Calculated properties

- HgF (I4/mmm, #139): r²SCAN+rVV10 C11 51.8 GPa, C12 37.0 GPa, C13 56.1 GPa, C33 215 GPa, C44 13.2 GPa, C66 22.0 GPa
- CaPd₅Sb₃ (Cmcm, #63): r2SCAN ρλ figure of merit along the worst transport axis 39.8 ×10⁻¹⁶ Ω m²
- LiPuZrS₄ (Imma, #74): r2SCAN NN Li–S separation 2.47 Å, NN Zr–S separation 2.56 Å, NN Pu–S separation 2.76 Å
- Sc₂AuIn (Fm3̄m, #225): r2SCAN total DOS at the Fermi energy calculated with SOC 0.57 per eV per atom